HfZrTiS3Se3 (Cm) was studied in vdW-DF2 (remark: doubtful: it includes the strain energy of another functional's geometry), where its energy of mixing from HfZr2S3Se3 and HfTi2S3Se3 in the Cm structure equals 5.295 meV/atom.